Simulation summary

Q: What does PET-MAD-S 1.6 (machine-learned potential) give for Sb substituting for Ge (next to 4 Pt) in Ti4Pt3NiGe4 in Amm2 (1 in 8)?
A: The substitution energy is 0.31 eV.

Task: estimate the DFT-r2SCAN result for Ge_V in scandium orthovanadate (ScVO4) in C2/c (1 out of 4).
Answer: substitution energy 4.76 eV

Q: What does DFT-PBEsol give for P_N (3-fold site) in Hf3N2O3 in Cmc21 (1 out of 8)?
A: The substitution energy is 2.65 eV.

Task: estimate the DFT-r2SCAN result for Ca_Yb in YbIr2 in Fd-3m (1 out of 8).
Answer: substitution energy 0.73 eV

Q: What does DFT (LDA) give for Sn_Ga (site 4 of 7) in Ga7P3As4 in Imm2 (1 out of 14) (remark: doubtful: it includes the strain energy of another functional's geometry)?
A: The substitution energy is 1.59 eV.

Q: What does optB88-vdW give for Hf_Ta in A15 Ta3Au (1 out of 24) (remark: doubtful: it includes the strain energy of another functional's geometry)?
A: The substitution energy is -0.42 eV.

Task: estimate the DFT-PBEsol result for Sn substituting for Ga (site 2 of 4) in Sr3Ga8 in C2/m (1 in 24).
Answer: substitution energy -0.13 eV

Q: What does DFT-PBEsol give for Ge_Sb in Al6PAs4Sb in Pm (1 out of 4) (remark: doubtful)?
A: The substitution energy is 0.61 eV.

Q: What does SevenNet-0 (machine-learned potential) give for Zr_Hf (13-fold site) in Hf3Pd4Ge2Si2 in C2/m (1 out of 9)?
A: The substitution energy is -0.21 eV.

Task: estimate the DFT-PBEsol result for Sb_Se (site 7 of 8) in HfZrSn2Se8 in P3m1 (1 out of 32) (remark: doubtful: it includes the strain energy of another functional's geometry).
Answer: substitution energy 2.38 eV

Task: estimate the DFT-r2SCAN result for Na substituting for Si in zinc-blende SiGe in F-43m (1 in 27) (remark: doubtful).
Answer: substitution energy 2.67 eV

Q: What does PBEsol+D3 give for Cd_Ag in AgAuS2 in P-1 (1 out of 9) (remark: doubtful: it includes the strain energy of another functional's geometry)?
A: The substitution energy is -1.47 eV.